According to transition-state theory on rev-vdW-DF2//r2SCAN+rVV10, the reaction HfCp2Me2 → C12H15Hf* + H* (by C-H scission; HfCp2Me2 = bis(cyclopentadienyl)dimethylhafnium) at a full inhibitor layer of butanethiol (bound by BuSH → C4H9S* + ½ H2; 5.7 per nm²), less one molecule per cell, on bare Ru(0001) slab (at a gas pressure of 10 Pa, in a 1.57 nm² simulation cell) (remark: not checked against measurements; an unconfirmed saddle; the inhibitors move aside, over an unknown barrier; with estimated vibrations) has an Arrhenius activation energy at 250 °C, relative to the adsorbed state of 1.83 eV, a log10 of the rate constant from the adsorbed state in s⁻¹ at 250 °C of -7.1, a log10 k_r (reverse reaction, k_r in s⁻¹) at 250 °C of 4.8 and a log10 γ (γ = reaction probability per collision) at 250 °C of -20.1.

According to transition-state theory on optB88-vdW//r2SCAN+rVV10, the reaction O-H* + ZrCp(NMe2)3 → O-Zr(C5H5)(NMe2)2* + HNMe2 (ZrCp(NMe2)3 = (cyclopentadienyl)tris(dimethylamido)zirconium) at a full inhibitor layer of (dimethylamino)trimethylsilane (bound by SiMe3(NMe2) + H* → SiC3H9* + C2H7N; 2.5 per nm²), less one molecule per cell, on a-HfO2 with a surface OH coverage of 6.7 per nm² (at a gas pressure of 10 Pa, in a 1.19 nm² simulation cell) (remark: not checked against measurements; a higher saddle may lie on the way; an unconfirmed saddle; one patch of a glass that a learned potential made; with estimated vibrations) has an Arrhenius activation energy at 250 °C, relative to the adsorbed state of 0.76 eV, a log10 of the rate constant from the adsorbed state in s⁻¹ at 250 °C of 1.8, a log10 k_r (reverse reaction, k_r in s⁻¹) at 250 °C of 6.6 and a log10 γ (γ = reaction probability per collision) at 250 °C of -4.4.

According to transition-state theory on ωB97M-V//r2SCAN+rVV10, the reaction MoH2(C5H5)* + H2 → MoH3(C5H5)* + H* (with that H on an atom that held the fragment) on amorphous Si3N4 with 4.3 NH2 and 4.3 NH per nm², carrying the product of N-H* + MoCp2H2 → N-MoH2(C5H5)* + CpH (at a gas pressure of 10 Pa, in a 1.16 nm² simulation cell) (remark: not checked against measurements; includes a rearrangement of the surface; its edge-sharing tetrahedra may be unusually reactive; one patch of a glass that a learned potential made; the slab has a lower form) has an Arrhenius activation energy at 250 °C, relative to the adsorbed state of 0.74 eV, a log10 of the rate constant from the adsorbed state in s⁻¹ at 250 °C of 6.0 and a log10 of the site-normalized forward reaction rate in s⁻¹ at 250 °C, treating the reaction as irreversible of -4.2.

At the transition-state theory on optB88-vdW//r2SCAN+rVV10 level, the reaction C5H7N2* + H2O → IMe + OH* at a full inhibitor layer of 1,3-dimethylimidazol-2-ylidene (bound by IMe → C5H7N2* + ½ H2; 3.4 per nm²) on bare W(110) slab (at a gas pressure of 10 Pa, in a 1.48 nm² simulation cell) (remark: r2SCAN+rVV10 missed its lab check on layers' densities and losses; other bonds change too) shows an Arrhenius activation energy at 250 °C, relative to the adsorbed state of 0.44 eV, a log10 of the rate constant from the adsorbed state in s⁻¹ at 250 °C of 7.0, a log10 k_r (reverse reaction, k_r in s⁻¹) at 250 °C of 5.2, a k_B T² d ln k_des/dT for the gaseous product at 250 °C of 1.54 eV, a 250 °C desorption rate constant of the gaseous product, as log10(k/s⁻¹) of 4.7 and a log10 γ (γ = reaction probability per collision) at 250 °C of -5.9.

According to transition-state theory on rev-vdW-DF2//r2SCAN+rVV10, the reaction CCTBA → Co2(CO)5(C6H10)* + CO (CCTBA = dicobalt hexacarbonyl tert-butylacetylene) at a full inhibitor layer of (dimethylamino)trimethylsilane (bound by SiMe3(NMe2) + H* → SiC3H9* + C2H7N; 2.8 per nm²) on a-SiO2 with a surface OH coverage of 4.1 per nm² (at a gas pressure of 10 Pa, in a 1.45 nm² simulation cell) (remark: not checked against measurements; from a constrained structure, not a true saddle; one patch of a glass that a learned potential made; the slab has a lower form; with estimated vibrations) has an Arrhenius activation energy at 250 °C, relative to the adsorbed state of 4.34 eV, a log10 of the rate constant from the adsorbed state in s⁻¹ at 250 °C of -27.2 and a log10 γ (γ = reaction probability per collision) at 250 °C of -42.0.

According to transition-state theory on r2SCAN+rVV10, the reaction Ru(EtCp)(dmpd) → C14H19Ru* + H* (by C-H scission; Ru(EtCp)(dmpd) = (2,4-dimethylpentadienyl)(ethylcyclopentadienyl)ruthenium) at a full inhibitor layer of butanethiol (bound by BuSH → C4H9S* + ½ H2; 6.1 per nm²) on bare Cu(111) slab (at a gas pressure of 10 Pa, in a 1.48 nm² simulation cell) (remark: not checked against measurements; a surface atom is drawn up, over an unknown barrier; from a constrained structure, not a true saddle; includes a rearrangement of the surface; the inhibitors move aside, over an unknown barrier; with estimated vibrations) has an Arrhenius activation energy at 250 °C, relative to the adsorbed state of 4.34 eV, a log10 of the prefactor of the reaction from the adsorbed state in s⁻¹ at 250 °C of 14.1, a log10 of the rate constant from the adsorbed state in s⁻¹ at 250 °C of -27.8 and a log10 γ (γ = reaction probability per collision) at 250 °C of -43.7.

At the transition-state theory on optB88-vdW//r2SCAN+rVV10 level, the reaction Ru(acac)2(CO)2 → C12H13O6Ru* + H* (by C-H scission, with the H going to the surface's N; Ru(acac)2(CO)2 = bis(acetylacetonato)dicarbonylruthenium) at a full inhibitor layer of bis(dimethylamino)dimethylsilane (bound by SiMe2(NMe2)2 → SiC4H12N* + C2H6N*; 1.1 per nm²), less one molecule per cell, on TiN (100), bare (at a gas pressure of 10 Pa, in a 1.78 nm² simulation cell) (remark: not checked against measurements; with estimated vibrations) shows an Arrhenius activation energy at 250 °C, relative to the adsorbed state of 1.21 eV, a log10 of the rate constant from the adsorbed state in s⁻¹ at 250 °C of 1.4, a log10 k_r (reverse reaction, k_r in s⁻¹) at 250 °C of 12.2 and a log10 of the site-normalized forward reaction rate in s⁻¹ at 250 °C, treating the reaction as irreversible of 1.4.

At the transition-state theory on optB88-vdW//r2SCAN+rVV10 level, the reaction Mo(NtBu)2(NMe2)* + H2 → MoH(NtBu)2* + HNMe2 on wurtzite CoO(0001) with 5.7 bridging OH per nm² (a model of cobalt's native oxide), carrying the product of O-H* + Mo(NtBu)2(NMe2)2 → O-Mo(NtBu)2(NMe2)* + HNMe2 (at a gas pressure of 10 Pa, in a 1.40 nm² simulation cell) (remark: not checked against measurements; the reference surface relaxed to a lower form; this method nearly closes the oxide's gap; with estimated vibrations) shows an Arrhenius activation energy at 250 °C, relative to the adsorbed state of 1.30 eV, a log10 of the rate constant from the adsorbed state in s⁻¹ at 250 °C of -2.4, a log10 k_r (reverse reaction, k_r in s⁻¹) at 250 °C of 0.8, a k_B T² d ln k_des/dT for the gaseous product at 250 °C of 1.11 eV, a 250 °C desorption rate constant of the gaseous product, as log10(k/s⁻¹) of 7.3 and a log10 γ (γ = reaction probability per collision) at 250 °C of -14.7.

According to transition-state theory on rev-vdW-DF2//r2SCAN+rVV10, the reaction Hf(NMe2)4 → C8H23HfN4* + H* (by C-H scission; Hf(NMe2)4 = tetrakis(dimethylamido)hafnium) at a full inhibitor layer of acetic acid (bound by AcOH → C2H3O2* + H*; 3.2 per nm²), less one molecule per cell, on bare C54-TiSi2(001) (1.57 nm² cell, gas at 10 Pa) (remark: not checked against measurements; the slab has a lower form; with estimated vibrations) has an Arrhenius activation energy at 250 °C, relative to the adsorbed state of 1.45 eV, a log10 of the rate constant from the adsorbed state in s⁻¹ at 250 °C of -0.8, a log10 k_r (reverse reaction, k_r in s⁻¹) at 250 °C of 12.5 and a log10 γ (γ = reaction probability per collision) at 250 °C of -6.7.

At the transition-state theory on r2SCAN+rVV10 level, the reaction [C6H6N]* + MoO2Cl2 → Cl* + [C6H6N]MoO2Cl at a full inhibitor layer of aniline (bound by aniline + OH* → C6H6N* + H2O; 3.3 per nm²) on hydroxylated (0001) surface of hexagonal La2O3 with 10.0 OH groups per nm² (at a gas pressure of 10 Pa, in a 1.20 nm² simulation cell) (remark: not checked against measurements; from a constrained structure, not a true saddle; the constraint may raise the top; the slab has a lower form; the surface has many forms, and lower ones may exist; with estimated vibrations) shows an Arrhenius activation energy at 400 °C, relative to the adsorbed state of 0.45 eV, a log10 of the prefactor of the reaction from the adsorbed state in s⁻¹ at 400 °C of 11.3, a log10 of the rate constant from the adsorbed state in s⁻¹ at 400 °C of 7.9 and a log10 γ (γ = reaction probability per collision) at 400 °C of -3.6.

At the transition-state theory on optB88-vdW//r2SCAN+rVV10 level, the reaction N-H* + Ru(EtCp)2 → N-Ru(EtCp)* + EtCpH (Ru(EtCp)2 = bis(ethylcyclopentadienyl)ruthenium) on θ-TaN(0001), with a full layer of NH in the places of the next N (0.89 nm² cell, gas at 10 Pa) (remark: r2SCAN+rVV10 missed its lab check on sticking probabilities; a structure isn't fully relaxed; crowded by its periodic images; its electronic state is in doubt) shows an Arrhenius activation energy at 250 °C, relative to the adsorbed state of 3.16 eV, a log10 of the rate constant from the adsorbed state in s⁻¹ at 250 °C of -16.6, a log10 k_r (reverse reaction, k_r in s⁻¹) at 250 °C of -2.8 and a log10 γ (γ = reaction probability per collision) at 250 °C of -23.7.

At the transition-state theory on r2SCAN+rVV10 level, the reaction Ru(PhEt)(Et-chd) → RuC8H12* + C8H10* (and then C8H10 leaves to the gas; Ru(PhEt)(Et-chd) = (1-ethyl-1,4-cyclohexadiene)(ethylbenzene)ruthenium) on a-Ta2O5 with a surface OH coverage of 4.7 per nm² (at a gas pressure of 10 Pa, in a 1.27 nm² simulation cell) (remark: this method missed its lab check on sticking probabilities; a lower path may exist; crowded by its periodic images; one patch of a glass that a learned potential made; the saddle may be that of another motion; the slab has a lower form) shows an Arrhenius activation energy at 250 °C, relative to the adsorbed state of 1.73 eV, a log10 of the prefactor of the reaction from the adsorbed state in s⁻¹ at 250 °C of 13.5, a log10 of the rate constant from the adsorbed state in s⁻¹ at 250 °C of -3.2, a log10 k_r (reverse reaction, k_r in s⁻¹) at 250 °C of 6.8 and a log10 γ (γ = reaction probability per collision) at 250 °C of -8.7.

At the transition-state theory on rev-vdW-DF2//r2SCAN+rVV10 level, the reaction MoCl5 → MoCl4* + Cl* at a full inhibitor layer of aniline (bound by aniline → C6H6N* + H*; 3.6 per nm²), less one molecule per cell, on clean CoSi2(111) terminated by a Si-Co-Si trilayer (at a gas pressure of 10 Pa, in a 1.10 nm² simulation cell) (remark: not checked against measurements; from a constrained structure, not a true saddle; with estimated vibrations) shows an Arrhenius activation energy at 400 °C, relative to the adsorbed state of 0.57 eV, a log10 of the rate constant from the adsorbed state in s⁻¹ at 400 °C of 8.9, a log10 k_r (reverse reaction, k_r in s⁻¹) at 400 °C of 2.5 and a log10 γ (γ = reaction probability per collision) at 400 °C of -0.2.

According to transition-state theory on HSE06-D3(BJ)//r2SCAN+rVV10, the reaction O-H* + TiCl4 → O-TiCl3* + HCl at a full inhibitor layer of (dimethylamino)trimethylsilane (bound by SiMe3(NMe2) + H* → SiC3H9* + C2H7N; 3.4 per nm²), less one molecule per cell, on a-TiO2 with a surface OH coverage of 4.1 per nm² (at a gas pressure of 10 Pa, in a 1.46 nm² simulation cell) (remark: not checked against measurements; one patch of a glass that a learned potential made; with estimated vibrations) has an Arrhenius activation energy at 250 °C, relative to the adsorbed state of 0.82 eV, a log10 of the rate constant from the adsorbed state in s⁻¹ at 250 °C of 5.2, a log10 k_r (reverse reaction, k_r in s⁻¹) at 250 °C of 6.0, a 250 °C desorption rate constant of the gaseous product, as log10(k/s⁻¹) of 12.7 and a log10 γ (γ = reaction probability per collision) at 250 °C of -1.0.

According to transition-state theory on optB88-vdW//r2SCAN+rVV10, the reaction RuCp2 → C10H9Ru* + H* (by C-H scission; RuCp2 = bis(cyclopentadienyl)ruthenium) on TiC (100), bare (at a gas pressure of 10 Pa, in a 1.21 nm² simulation cell) (remark: r2SCAN+rVV10 missed its lab check on sticking probabilities) has an Arrhenius activation energy at 250 °C, relative to the adsorbed state of 0.85 eV, a log10 of the rate constant from the adsorbed state in s⁻¹ at 250 °C of 4.1, a log10 k_r (reverse reaction, k_r in s⁻¹) at 250 °C of -1.1 and a log10 of the site-normalized forward reaction rate in s⁻¹ at 250 °C, treating the reaction as irreversible of -2.0.

At the transition-state theory on optB88-vdW//r2SCAN+rVV10 level, the reaction Si-H* + Ru(EtCp)2 → Si-Ru(EtCp)* + EtCpH (Ru(EtCp)2 = bis(ethylcyclopentadienyl)ruthenium) at a full inhibitor layer of butanethiol (bound by BuSH + NH2* → C4H9S* + NH3; 3.4 per nm²), less one molecule per cell, on (NH2 + H)/Si(100)-(2×1) (1 NH2 and 1 H per dimer, all NH2 on the same side of the row) (at a gas pressure of 10 Pa, in a 1.18 nm² simulation cell) (remark: not checked against measurements; a spectator ligand has slipped on or left its metal; an unconfirmed saddle; crowded by its periodic images; with estimated vibrations) shows an Arrhenius activation energy at 250 °C, relative to the adsorbed state of 2.31 eV and a log10 of the rate constant from the adsorbed state in s⁻¹ at 250 °C of -11.2.

At the transition-state theory on ωB97M-V//r2SCAN+rVV10 level, the reaction O-H* + Zr(NMe2)4 → O-Zr(NMe2)3* + HNMe2 (Zr(NMe2)4 = tetrakis(dimethylamido)zirconium) at a full inhibitor layer of butanethiol (bound by BuSH + OH* → C4H9S* + H2O; 3.0 per nm²), less one molecule per cell, on hydroxylated monoclinic ZrO2(-111) with 4.5 bridging OH nm⁻² (at a gas pressure of 10 Pa, in a 1.33 nm² simulation cell) (remark: not checked against measurements; an unconfirmed saddle; other bonds change too; with estimated vibrations) shows an Arrhenius activation energy at 250 °C, relative to the adsorbed state of 0.45 eV, a log10 of the rate constant from the adsorbed state in s⁻¹ at 250 °C of 8.7, a log10 k_r (reverse reaction, k_r in s⁻¹) at 250 °C of 9.7 and a log10 γ (γ = reaction probability per collision) at 250 °C of -0.2.

At the transition-state theory on rev-vdW-DF2//r2SCAN+rVV10 level, the reaction Hf(NMe2)4 → C8H23HfN4* + H* (by C-H scission, on the surface's metal atoms; Hf(NMe2)4 = tetrakis(dimethylamido)hafnium) on bare tetragonal W2N(001) (β-Mo2N structure type) (at a gas pressure of 10 Pa, in a 1.46 nm² simulation cell) (remark: this method missed its lab check on sticking probabilities; its electronic state is in doubt; the slab has a lower form) shows an Arrhenius activation energy at 250 °C, relative to the adsorbed state of 0.37 eV, a log10 of the rate constant from the adsorbed state in s⁻¹ at 250 °C of 9.7, a log10 k_r (reverse reaction, k_r in s⁻¹) at 250 °C of 1.8 and a log10 γ (γ = reaction probability per collision) at 250 °C of 0.0.

According to transition-state theory on optB88-vdW//r2SCAN+rVV10, the reaction Ge-H* + SiH3Cl → Ge-Cl* + SiH4 on Si0.5Ge0.5(100)(2×1) at 1 ML H coverage (one H on each dimer atom) (at a gas pressure of 10 Pa, in a 1.22 nm² simulation cell) (remark: r2SCAN+rVV10 missed its lab check on sticking probabilities; one random arrangement of the alloy) has an Arrhenius activation energy at 250 °C, relative to the adsorbed state of 1.39 eV, a log10 of the rate constant from the adsorbed state in s⁻¹ at 250 °C of -1.0, a log10 k_r (reverse reaction, k_r in s⁻¹) at 250 °C of -0.8 and a log10 γ (γ = reaction probability per collision) at 250 °C of -13.9.

At the transition-state theory on optB88-vdW//r2SCAN+rVV10 level, the reaction Al(iBu)3 → Al(iBu)2* + iBu* (Al(iBu)3 = triisobutylaluminium) at a full inhibitor layer of aniline (bound by aniline → C6H6N* + ½ H2; 2.6 per nm²), less one molecule per cell, on bare Mo(110) (1.54 nm² cell, gas at 10 Pa) (remark: not checked against measurements; with estimated vibrations) shows an Arrhenius activation energy at 250 °C, relative to the adsorbed state of 0.40 eV, a log10 of the rate constant from the adsorbed state in s⁻¹ at 250 °C of 8.0, a log10 k_r (reverse reaction, k_r in s⁻¹) at 250 °C of 8.6 and a log10 of the site-normalized forward reaction rate in s⁻¹ at 250 °C, treating the reaction as irreversible of 4.2.